Ni3Sn4 in C2/m, Ni3Sn4-type structure, axes b < c < a, β = 105°, in shear on (001) along [010], other stresses relaxed by r2SCAN meta-GGA -> bond length d of the most stretched Ni–Ni pair at a shear strain of 21% 3.867 Å